crystal, symmetry, method, remark, mixing enthalpy with respect to P63/mmc CsCdBr3 and P63/mmc CsHgBr3 [meV atom⁻¹]
ordered CsCd0.5Hg0.5Br3, "P-3m1, no. 164", r2SCAN0, doubtful: it includes the strain energy of another functional's geometry, -0.288